Computed values

According to ωB97X-D3(BJ), gaseous CoCp(py) (name: (cyclopentadienyl)(pyridine)cobalt) has a shortest Co-C distance (center to ligand) of 2.118 Å, a longest Co-C distance (center to ligand) of 2.198 Å, a Co-N distance of 1.988 Å and a Cp-Co-N angle of 148 degrees. At the HSE06 on r2SCAN+rVV10 geometries level, a stack of two α-In₂Se₃-type Al₂Se₃ quintuple layers in the AcBbA BcCaB configuration with their tetrahedrally coordinated sides toward the van der Waals gap (atomic planes listed from the bottom, A/B/C for anions and a/b/c for cations) (remark: not checked against measurements) shows a calculated band gap of 2.3 eV. According to a mean-field microkinetic model on r2SCAN+rVV10//rev-vdW-DF2 (worse than guessing on published processes), thermal ALD of Pt on Pt(111) from Pt(MeCp)(CH3)3, then HI, then H2 (doses: 10 Pa for 2 s then 100 Pa for 10 s then 100 Pa for 10 s, with 5 s purges) (remark: this model missed its lab check; the model has no sink for the precursor's carbon, so any that stays limits growth; self-limited growth) has a net Pt growth per cycle (300 °C) of 0.36 atoms/nm² and a net Pt growth per cycle (400 °C) of 2.3 atoms/nm². At the transition-state theory on r2SCAN+rVV10 level, the reaction N-TaCl4* + N2H4 → N-TaCl3(NHNH2)* + HCl (co-reactant's ligand exchange; following N-H* + TaCl5 → N-TaCl4* + HCl; the grafted Ta is bonded to one N of the surface; one surface proton has also moved) on β-Si₃N₄(0001) surface with 6.0 NH₂/nm² and 6.0 NH/nm² (lateral cell size 1.50 nm²) (remark: this method missed its lab check on barriers; a higher saddle may lie on the way; other bonds change too; the products lie above the transition state) shows a log10 of the rate constant of crossing the barrier in s⁻¹ (from the adsorbed state, 400 °C) of 2.4. At the HSE06 level, Tc on Ga's site in zinc-blende GaP (F-43m) (charge -1, spin 1/2, about C3v symmetry) shows a net spin on all the Ga atoms of 0.19 electrons, a net spin on all the P atoms of 0.25 electrons and a net spin on all the Tc atoms of 0.56 electrons. At the LAK on r2SCAN geometries level, an O atom (bonded to 3 In and 1 Zn; 3.31 Å from the defect) at interstitial H (charge -1; as H on metal; nearest metals Ga at 1.8 Å, In at 1.9 Å, Zn at 3.0 Å, In at 3.4 Å and In at 3.4 Å) in amorphous phase of In-Ga-Zn-O with 3:1:1 cation stoichiometry (remark: such values missed their lab check; a learned potential made the glass; usually not the lowest form at this charge) shows a quadrupole coupling C_Q of ¹⁷O of -1.90 MHz. At the r2SCAN with HSE06 band edges level, Crᵢ in ordered Hf₀.₅Zr₀.₅O₂ (P2₁) (alloy with an ordered atomic arrangement) (remark: a lower state may be missing; a further charge may be stable) shows a highest stable charge of 5 e and a lowest stable charge of -2 e. According to optB88-vdW on rev-vdW-DF2 geometries, an ordered monolayer of the carboxylic acid C7H5F9O2 (R-COOH → RCOO* + H*, R = 1H,1H,2H,2H-perfluorohexyl, H* on a surface anion) on bare anatase TiO₂(101) slab (remark: this kind of calculation missed its lab check) has a packing density with the lowest energy per molecule (out of 2.07, 2.58 and 3.45) of 2.58 molecules/nm². According to r2SCAN molecular dynamics, one impact of a neutral 25 eV Ar atom on (101) face of α-cristobalite SiO₂, hydroxylated with 4.9 single silanols per nm², then loaded with 2.5 HCl per nm² (incident along the normal, on a line that passes 1.64 Å from O 0.3 Å below the top and 1.97 Å from H at the top, slab at 0 K, depths below the host's highest atom, negative above it) (remark: the total energy wasn't well conserved; one trajectory, not a mean) has a kinetic energy of the slab (at 427.7 fs) of 4.73 eV, a kinetic energy of the slab (at 468.2 fs) of 4.19 eV and a kinetic energy of the slab (at 549.2 fs) of 3.28 eV. At the HISS level, an As vacancy with added F near the interface of Al₂O₃ on GaAs(001) terminated by Ga (1.7 Å into GaAs from interface 1 (cation-terminated top (001) face of GaAs, in contact with Al₂O₃)) (remark: one site in one model; the defect moves or rebonds away from this site; includes a wider rearrangement of the stack; a lower state of another sort isn't counted; its depth differs with its charge; not checked against measurements) shows a passivation reaction energy (negative if exothermic) exchanging atoms with F2 molecules (Fermi level at mid-gap of GaAs) of -4.55 eV and a passivation reaction energy (negative if exothermic) from HF, releasing 1/2 H2 (Fermi level at mid-gap of GaAs) of -1.50 eV. According to RPBE//rev-vdW-DF2, SiH₂Cl₂* → SiHCl₂* + H* on I-precovered, Si-terminated Mo₃Si(110) (5.9 I/nm²) (lateral cell area: 1.35 nm²) (remark: it binds differently on the clean surface) has an energy of the transition state less that on the clean surface, both relative to the gas of 2.78 eV. According to optB88-vdW//rev-vdW-DF2, the reaction SiH3Cl* → SiH3* + Cl* on Si-terminated C54-TiSi2(111) precovered with 1.7 C6H6 per nm² (1.82 nm² cell) (remark: the same calculation in rev-vdW-DF2 missed its lab check on clean surfaces' barriers; only an estimate, as no saddle converged; the clean surface's value is doubtful; the clean surface's cell may differ in width) has an energy of the transition state less that on the clean surface, both relative to the gas of -0.33 eV. According to B3LYP-D4/C-PCM, the first intermediate in the aqueous oxidation of the Si-Si bond of Si(OH)2-Si on an edge of a ten-atom cage cut from silicon and capped with H, as on a (100) face (a cluster model of silicon) by H2O2 with HCl (3 further explicit waters, etchant at 1 mol/L, its parts already together, multistep oxidation; at this point: adduct) has a Si-Si distance (bond to the leaving group) of 2.362 Å. According to harmonic transition-state theory on optB88-vdW//rev-vdW-DF2, the loss of one I atom from adsorbed MoI₄ to the Mo(110) surface, leaving MoI₃* and I*, at an oxygen precoverage of 10.7 atoms per nm² (lateral cell area: 1.12 nm²) (remark: the same calculation in rev-vdW-DF2 missed its lab check on clean surfaces' barriers; the layer has a lower arrangement that the search missed; the saddle has no imaginary mode on a rigid slab; the layer rearranges into a higher form than its reference, and a lower one may exist; may be too fast, as any rise to the separated fragments isn't counted) has a log10 of the reaction probability per collision from the gas (300 °C, if the layer doesn't block it) of 0.0. At the LAK on r2SCAN geometries level, an O atom (bonded to 3 Ga; 3.21 Å from the defect) at an O vacancy with one H 2.5 Å away (charge -1; as H on metal; the missing O was bonded to 2 In, 1 Ga and 1 Zn; the metals nearest to the vacant site are In at 1.8 Å, In at 1.9 Å, Ga at 2.3 Å, Zn at 2.5 Å and Zn at 3.7 Å) in amorphous phase of In-Ga-Zn-O with 1:3:2 cation stoichiometry (remark: such values missed their lab check; a learned potential made the glass; metals trap two of the electrons, and in HSE06 such forms are almost never as stable as charge +1) shows a quadrupole coupling C_Q of ¹⁷O of 5.00 MHz. At the CCSD(T)//ωB97X-D3(BJ) level, the gas-phase dissociative ionization e⁻ + GaH(NMe2)2 → Ga(NMe2)2 + H⁺ + 2 e⁻ (remark: not checked against measurements) shows a thermochemical threshold energy at 0 K of 17.13 eV.